r2SCAN with half a core hole gives an O atom (neighbours Ga at 1.93 Å (which has 5 O), Zn at 1.98 Å (4 O), Ga at 1.98 Å (5 O), Ga at 2.05 Å (5 O)) in a-In–Ga–Zn–O with cation ratio In:Ga:Zn = 1:4:1 (defect-free quenched configuration #7, spectral broadening 1 eV, measured ZnO peak used as the energy calibration standard) (remark: not checked against measurements; a learned potential made the glass) an O K-edge absorption intensity at the top of peak 1 of 2 (as a cross section) of 1.35 Mb and a σ<sub>peak</sub> (O K-edge, 2nd of 2 peaks) of 1.09 Mb.

LAK with a full core hole on r2SCAN geometries gives an O atom (neighbours Zn at 1.91 Å (which has 5 O), Zn at 1.95 Å (5 O), In at 2.19 Å (6 O), In at 2.49 Å (5 O)) in low-density a-InGaZnO<sub>4</sub> (ρ = 5.53 g/cm³) (defect-free quenched configuration #7, spectral broadening 1 eV, measured ZnO peak used as the energy calibration standard) (remark: not checked against measurements; a learned potential made the glass) an O K-edge absorption intensity at the top of peak 1 of 5 (as a cross section) of 0.85 Mb, a σ<sub>peak</sub> (O K-edge, 2nd of 5 peaks) of 0.80 Mb, an oxygen K-edge X-ray absorption cross section at peak 3 of 5 of 0.74 Mb, an O K-edge absorption cross section at the 4th of 5 peaks of 0.48 Mb and an O K-edge absorption cross section at the 5th of 5 peaks of 0.37 Mb.